Computed values

| Compound | Case | Method | Remark | Arrhenius Ea of the reaction from the adsorbed state at 250 °C [eV] | Decadic logarithm of the rate coefficient in s⁻¹ for reaction out of the adsorbed state at 250 °C | Base-10 logarithm of the reverse rate coefficient in s⁻¹ at 250 °C | log10 γ (γ = reaction probability per collision) at 250 °C |
|---|---|---|---|---|---|---|---|
| methyl-functionalized amorphous SiO₂ (model of SiOCH) with 2.8 Si-CH₃/nm² and 1.4 OH/nm² | reaction O-H* + RuCpEt(CO)2 → O-RuEt(CO)2* + CpH (RuCpEt(CO)2 = dicarbonyl(cyclopentadienyl)(ethyl)ruthenium), 1.45 nm² cell, gas at 10 Pa | transition-state theory on rev-vdW-DF2//r²SCAN+rVV10 | this method missed its lab check on sticking probabilities; one patch of a glass that a learned potential made; the slab may have a lower form | 1.17 | 1.6 | 10.4 | -11.8 |